First-principles data

crystal; symmetry; case; functional; remark; result
Li2Rh3; R-3m; using the Rh3Ni2 cell parameters; r²SCAN; -; density of electronic states g(E) within roughly 0.2 eV on either side of the Fermi level 0.721 states/eV per atom
IrTi3; Fm-3m; -; SevenNet-0 (machine-learned potential); not the ground state; lowest zone-centre optic mode frequency (negative when imaginary) 94.08 cm-1
Cu2ZnCdGa2S6; P1; -2.4% biaxial strain in the (001) plane; DD-RSH-CAM; -; computed E_g^dir 2.252 eV
NpH3; P-3m1; +3.6% isotropic strain within the (0001) plane; GGA-PBEsol; -; computed band-gap energy 0.00 eV